{"formula": "PbP", "sg": "C2/m, No. 12", "xc": "DFT-HSE06", "calculated band gap [eV]": 0.0}